First-principles data

Compound; Space group; Case; Functional; Result
Mg2WN3; C2/c; -; GGA-PBEsol; frequency of the lowest Γ-point optical mode (negative values denote imaginary frequencies) -78.15 cm-1
LiAuZn2Ge; #107; -; PET-OMat-S (machine-learned potential); ΔH_f -0.20 eV per atom
Ba2Pb4HfO8; #139; at 6 gigapascals; N12-SX; theoretical E_g (direct) 1.826 eV
CsGeN; #129; -; GGA-PBEsol; cell volume per atom 31.1 Å³ per atom
C8H8I4; #14; at the lattice parameters of C8H8Br4; HSE06+D3; "theoretical E_g (direct) 3.483 eV; directional harmonic mean hole mass ⟨1/m_h*⟩⁻¹ 0.997 m₀"
NaLiHgTe2; I-4m2; -; HSE06; ΔH_f -0.72 eV per atom
ordered MgHf0.5Zr0.5N2; #10; +1% (001) biaxial strain; r²SCAN; cell volume per atom 11.5 Å³ per atom
NiGeO3; R32; -; rigid-ion Morse (force field); cell volume per atom 9.7 Å³ per atom